Computed values

When trigonal Ca<sub>2</sub>Zn<sub>2</sub>S<sub>3</sub>Se (P3m1) is calculated with PBEsol, the conduction-band effective mass is 0.18 m_e.
We ran LMBJ on Mg2HgSe2Te (Cmc21) and found that its conduction-band effective mass is 0.25 m_e.
We ran PBEsol on orthorhombic BaSrZr<sub>2</sub>O<sub>6</sub> (Amm2) and found that its conduction-band effective mass is 0.52 m_e.
When trigonal YCuS<sub>2</sub> (P3m1) is calculated with OFR2, the conduction-band effective mass is 0.83 m_e.
When orthorhombic Cd<sub>2</sub>AlNS<sub>2</sub> (Cmc2<sub>1</sub>) is calculated with r²SCAN, the conduction-band effective mass is 0.21 m_e.
When orthorhombic SrCrO<sub>4</sub> (Pnma) is calculated with SG4, the conduction-band effective mass is 3.72 m_e.
When monoclinic Ag<sub>2</sub>YGaGeO<sub>6</sub> (C2) (external pressure of 1.5 GPa) is calculated with HSE06, the conduction-band effective mass is 0.46 m_e.
We ran r2SCAN+rVV10 on trigonal BaRhO<sub>6</sub>I (P312) (external pressure of 15 GPa) and found that its conduction-band effective mass is 1.21 m_e.